[HSE06] interstitial H near the SiO2/4H-SiC interfaces on both polar faces, 0.6 Å into the amorphous SiO2 from interface 1, the Si face, (0001), of 4H-SiC against SiO2, bonded to 1 Si at charge +1, bonded to 1 Si at charge -1 (remark: one site in one model; this method missed its lab check; includes rebonding): vertical charge transition level (charge 0 to +1) above the valence-band maximum of 4H-SiC = -0.25 eV, Franck-Condon shift in the final state of the 0 → +1 charge transition = 1.63 eV, ΔQ between the relaxed geometries of charge states +1 and 0 = 3.3 amu^½ Å